Computed values

| Compound | Space group | System | Functional | Remark | Result |
|---|---|---|---|---|---|
| Fr3IrF6 | Fm-3m | neutral Ir vacancy, 40-atom cell, from the pure elements | r²SCAN | doubtful | defect formation energy 3.9 eV |
| mitrofanovite Pt3Te4 | - | Re substitutional on Pt (Re_Pt) (next to 3 Pt and 3 Te), 1 of 12 replaced | HSE | - | energy of substitution 2.7 eV |
| Fe2CrCSn | P4/mmm | neutral Cr on the Sn site (Cr_Sn), 30-atom supercell, referenced to the pure elements | GGA-PBEsol | doubtful | defect formation energy 0.2 eV |
| MgScPd6 | P4/mmm | neutral Mg monovacancy (V_Mg), 32-atom supercell, referenced to the pure elements | BEEF-vdW | doubtful: it includes the strain energy of another functional's geometry | defect formation energy 2.8 eV |
| BaMgAu2 | - | (11-20) film, about 14 Å thick (on the ordered crystal's own axes), with Ag for the outermost Au | HSE12 | - | average DOS within approximately ±0.2 eV of the Fermi level 0.446 states/eV per atom |
| Hf6In5Sb | Cmmm | Zn substituting for In (site 2 of 3), 1 in 15 | HSE | doubtful: it includes the strain energy of another functional's geometry | energy of substitution 0.3 eV |
| CoO2 (cobalt(IV) oxide) | R-3m | two-dimensional structure, 4 ML | r²SCAN | - | average DOS within approximately ±0.2 eV of the Fermi level 0.643 states/eV per atom; spin polarization near EF -98.81 %; largest local magnetic moment (spin contribution) 0.703 Bohr magnetons |
| Ti5Si(10-10) surface | R32 | 7.2 Å thick film | r²SCAN | - | average DOS within approximately ±0.2 eV of the Fermi level 1.211 states/eV per atom |